Simulation summary

## the reactant complex of the gas-phase abstraction Ni(dmap)2 + CH3 → Ni(CH3N(CH3)CHCH(CH3)O)(dmap) + CH4, doublet; dmap: 1-dimethylamino-2-propoxide
PBE0-D3(BJ)//ωB97X-D3(BJ) results
remark: not checked against measurements
enthalpy minus the summed enthalpies of the isolated reactants, all at 298 K: -10.8 kJ/mol

## CuAu-I ordered As<sub>2</sub>GaIn (P-4m2), Cr-on-Ga substitution, net spin 3 μB at charge 0 and 4 μB at charge -1
HISS results
remark: from an extrapolated curve; such barriers missed their lab check, and real ones can be far lower
Marcus activation energy for electron capture by the defect in charge state 0: 0.42 eV
classical barrier for hole capture at charge state -1 (configuration-coordinate diagram): 0.04 eV
hole capture barrier from Marcus theory (initial charge state -1): 0.03 eV

## gaseous Rh(acac)3, name: tris(acetylacetonato)rhodium
binary-encounter-Bethe (BEB) theory on G0W0 levels//ωB97X-D3(BJ) results
remark: not checked against measurements
peak electron-impact total ionization cross section (TICS): 56.3 Å²
electron energy at the ionization cross section maximum: 78 eV

## P-3m1 hexagonal La<sub>2</sub>O<sub>3</sub> (0001) film, free-standing, 4 cation layers, indexed on a 3.9 × 3.9 × 6.1 Å cell, 2×2 cell, with 3 HCl taken up on each face per 53 Å² cell
one-shot HSE06 on r2SCAN+rVV10 orbitals and geometries results
remark: not checked against measurements; the film left that phase as it relaxed, and what it became depends on the search; the phase may yet survive in DFT
surface excess energy per unit area relative to the parent crystal and gaseous HCl at 0 K, averaged over both sides: -1.130 J m-2
excess energy over bulk hexagonal (P-3m1) and gas-phase HCl at 0 K: -471.1 meV per cation
E<sub>ads</sub> per HCl on the clean slab (negative if exothermic): -2.059 eV

## a shorted capacitor of tetragonal (P4mm) KNbO3 (001) between Ir-ended IrAl(001) electrodes, 16 cation planes thick, ending in NbO2 below and KO above, CsCl-type IrAl strained to fit the film, abrupt single-domain model, polarized toward the top interface, at the interface that the polarization points toward
r2SCAN+rVV10 results
remark: not checked against measurements; the electrode is strained by up to 6.1%
number of contacts per unit area between film O and electrode Ir atoms: 6.3 per nm²
shortest O(film)–Ir(electrode) distance: 2.18 Å
average O(film)–Ir(electrode) contact distance: 2.18 Å
number of contacts per unit area between film K and electrode Ir atoms: 31.7 per nm²
shortest K(film)–Ir(electrode) distance: 2.67 Å
average K(film)–Ir(electrode) contact distance: 3.51 Å

## α-aluminum(III) oxide, Ge-Si pair (Ge<sub>Al</sub>–Si<sub>Al</sub>), charge +1, spin 1/2, about C1 symmetry, nucleus: Si with 6 O at 1.73 to 1.88 Å, part of the defect, 3.69 Å from the atom with the most spin
PBEsol on HSE06 geometries results
remark: this charge is never the stable one
∫(ρ↑ − ρ↓) dV over the atom's Voronoi cell: 0.004 electrons

## the gas-phase protolysis SiBr(OH)3 + H2O → Si(OH)4 + HBr
ωB97X-D3(BJ) results
first reactant's reacting Si–Br bond length: 2.22 Å
first-reactant Mayer bond order for the Si–Br bond that undergoes reaction: 1.10
net charge on the Si atom in reactant 1 by Hirshfeld partitioning: 0.51 e
second reactant's reacting H–O bond length: 0.96 Å
H–O Mayer bond order in the second reactant (reacting bond): 1.00

## missing O atom near the interface of amorphous La<sub>2</sub>O<sub>3</sub> with amorphous SiO<sub>2</sub>, 3.1 Å into the amorphous La2O3 from interface 1, at a site bonded to 4 La
TASK results
remark: one site in one model; shallow levels aren't counted; a charge may be bound only by the small cell; a lower structure may be missing
lowest-formation-energy charge state with the Fermi level at the valence band edge of amorphous La<sub>2</sub>O<sub>3</sub>: 2 e
stable charge state with the Fermi level at the conduction band minimum of a-La<sub>2</sub>O<sub>3</sub>: -2 e

## the reaction MoO2Cl* → MoOCl* + O* on Si-terminated Mo3Si(110) precovered with 8.9 O per nm², 1.35 nm² cell
rev-vdW-DF2 results
remark: the layer has a lower arrangement that the search missed; the barrier may be far too high, as the path may not begin at the reactant's lowest pose; the surface itself rearranges; the layer rearranges into a higher form than its reference, and a lower one may exist
d(Mo–O) at the transition state for the bond being cleaved: 2.57 Å
ν<sub>imag</sub> of the transition state (magnitude, slab frozen): 191 1/cm
net QTAIM charge on the adsorbate in the transition state: -2.03 e
zero-point vibrational energy correction to the forward reaction barrier: -0.02 eV

## an N vacancy with added H near the interface of Si3N4 on the polar faces of Al0.25Ga0.75N, 1.2 Å into the amorphous Si3N4 from interface 1, the metal face, (0001), of Al0.25Ga0.75N against Si3N4
hybrid DFT (HSE06) results
remark: one site in one model; a metastable level; this method missed its lab check
ε(+1/0) − E<sub>VBM</sub>, Al<sub>0.25</sub>Ga<sub>0.75</sub>N: 2.05 eV

## monoclinic ZrO2 (P21/c), Cd on Zr's site, net spin 2 μB at charge +2 and 1 μB at charge +1
HISS results
remark: the same atoms are lower as another defect; such values missed their lab check
emission linewidth at 0 K for electron capture by the +2 charge state: 0.56 eV

## gas-phase silyl group transfer between SnCl<sub>2</sub> and SiH<sub>2</sub>Cl<sub>2</sub> producing Sn(SiHCl<sub>2</sub>)Cl and HCl
PBE0-D3(BJ)//ωB97X-D3(BJ) results
remark: not checked against measurements
enthalpy of reaction at 298 K: 119.7 kJ/mol

## dissociation of adsorbed SiH(CH<sub>3</sub>)<sub>3</sub> into adsorbed Si(CH<sub>3</sub>)<sub>3</sub> and H on Cl-precovered Mo(110) (8.0 Cl atoms per nm²), 1.12 nm² cell
r2SCAN+rVV10//rev-vdW-DF2 results
remark: the same calculation in rev-vdW-DF2 missed its lab check on clean surfaces' barriers; the layer rearranges into a higher form than its reference, and a lower one may exist
forward activation barrier from the adsorbed reactant: 0.58 eV
transition-state energy referenced to the vapor-phase reactant: 0.19 eV

## In diffusion along the coincidence interface of Ir(111) with Ti-terminated TiN(111), matched at 16:13 surface cells, rotated by 13.9°, TiN strained by 0.8% and 0.8%
RPBE results
remark: the same calculation in r2SCAN missed its lab check; an idealized interface; metastable, as the host can rebuild around the defect
energy of the In_Ir–v_Ir pair above the most favourable In configuration there: 0.93 eV

## β-phase Si<sub>3</sub>N<sub>4</sub> (0001) surface with areal densities of 6.0 NH<sub>2</sub>/nm² and 6.0 NH/nm², band of the Hf-N stretch of NH2 bonded to Hf (mixed with the motion of the slab's own bonds; the higher in wavenumber of 2 such; one mode per cell) at the reacting site before the step N-HfCl(NH2)2* + NH3 → N-Hf(NH2)3* + HCl (earlier: HfCl4 binds at N-H and loses Cl as HCl, then NH3 replaces the grafted group's Cl with NH2, releasing HCl (twice)), 1.5 nm² cell
rev-vdW-DF2 results
remark: not checked against measurements; less sure, as it couples to atoms that were held
absolute IR intensity A per cell (E-field perpendicular to the surface): 14 km/mol

## MgZnO2 (Pmc21) with Ce on 6.25% of the Mg sites (1.3×10²¹ cm⁻³), ordered alloy, periodic array of neutral dopants, at the undoped r2SCAN lattice, no spin-orbit coupling
LAK on r2SCAN geometries results
remark: not checked against measurements
mean energy of the minority-spin Ce f level in the conduction band (above the valence band edge): 5.75 eV
bottom of the minority-spin Ce f level in the conduction band (above the valence band edge): 4.83 eV
top of the minority-spin Ce f level in the conduction band (above the valence band edge): 7.36 eV
filling of the minority-spin Ce f level in the conduction band: 0.0 %
share on Ce of the minority-spin Ce f level in the conduction band: 76 %

## Al<sub>3</sub>As<sub>4</sub>In (P-43m), B-on-As substitution, an ordered alloy
hybrid DFT (HSE06) results
remark: not converged with the cell's size
emission linewidth at room temperature for electron capture by the -1 charge state: 0.29 eV

## vertical stack of monolayer HfS<sub>2</sub> (top) and polar monolayer CuInP<sub>2</sub>Se<sub>6</sub> (bottom), √3×√3 on 1×1 cells, rotated by 30°, the polar layer strained to fit, the polar layer's dipole away from HfS2, which lies on its side without the Cu
rev-vdW-DF2 results
remark: not checked against measurements; sensitive to the choice of valence shells
interlayer adhesion energy: 19.19 meV Å⁻²
d<sub>int</sub> (distance between the layers' facing atomic planes): 3.070 Å

## gas-phase abstraction from HfF<sub>4</sub> by GeH<sub>3</sub> to form HfF<sub>3</sub> and GeH<sub>3</sub>F
CCSD(T)//ωB97X-D3(BJ) results
remark: the same calculation in ωB97M-V missed its lab check on transition metals' reaction enthalpies; strong spin-orbit coupling is left out
enthalpy of reaction at 298 K: 135.3 kJ/mol

## a free-standing (001) film of 6 cation layers cut from polar orthorhombic (Pca21) ZrO2, polar axis c, 1×2 cell, with 2 × (OH⁻ added on the positive face and H⁺ added on the negative face), doped with 2 Y for Zr and 1 O vacancy per 53 Å² cell, dopants in the outermost cation layer at the polarization's positive face
r2SCAN+rVV10 results
remark: not checked against measurements; includes a lasting rearrangement of the host
mean change on doping in the bond vectors of cation layer 1, counted from the polarization's positive face: 0.74 Å
mean change on doping in the bond vectors of cation layer 2, counted from the polarization's positive face: 0.27 Å
mean change on doping in the bond vectors of cation layer 3, counted from the polarization's positive face: 0.08 Å
mean change on doping in the bond vectors of cation layer 4, counted from the polarization's positive face: 0.03 Å
mean change on doping in the bond vectors of cation layer 5, counted from the polarization's positive face: 0.02 Å
mean change on doping in the bond vectors of cation layer 6, counted from the polarization's positive face: 0.01 Å

## amorphous InGaZnO_x (In/Ga/Zn molar ratio 4/1/1), Zn atom (neighbours O at 1.91, 1.91 and 2.06 Å; H at 1.64 Å; nearest metal Ga at 3.01 Å; 1.64 Å from the defect) at an O vacancy with one H 2.6 Å away (charge -1; as H on metal; the missing O was bonded to 3 In and 1 Zn; the metals nearest to the vacant site are Ga at 1.7 Å, In at 1.7 Å, In at 2.5 Å, In at 2.9 Å and Zn at 3.2 Å)
LAK on r2SCAN geometries results
remark: such values missed their lab check; a learned potential made the glass; metals trap two of the electrons, and in HSE06 such forms are almost never as stable as charge +1; the sign means little, as η is near 1
QCC C_Q for Zn-67: -18.4 MHz
quadrupolar asymmetry: 0.98

## O-precovered Ru(0001) (0.25 ML, hcp sites, 2×2), C atom (bonded to O and 3 C; one of 4 alike) of intact adsorbed Hf(OtBu)4, coverage 0.57 per nm²
PBEsol ΔSCF on r2SCAN+rVV10 geometries results
remark: not checked against measurements; a bond of the surface opens
core-level C 1s binding-energy shift (relative to C bonded to O and 3 C in gaseous Hf(OtBu)4, after adding the adsorbate-free surface's work function): -0.31 eV

## TiN(111), with a full layer of O in the places of the next N, recoil ejection of N from the surface, kick along the outward normal to the N atom, which has 6 N-Ti bonds to the surface and lies 2.18 Å below the highest atom, 0.93 nm² cell at 0 K
r2SCAN+rVV10 on r2SCAN geometries results
remark: not checked against measurements
unrelaxed binding energy of N (cost of removal as a neutral atom, all atoms fixed): 8.33 eV

## Mo_Si near the a-SiO<sub>2</sub>/monolayer MoS<sub>2</sub> interface, 3.1 Å into the amorphous SiO2 from interface 2, at a site bonded to 4 O, Fermi level at the VBM of monolayer MoS2, against bcc Mo and Si
HSE06+D3(BJ) results
remark: one site in one model; includes a wider rearrangement of the stack; a hybrid's energy for a metal is a doubtful reference; not checked against measurements
formation energy, charge state 0: 4.28 eV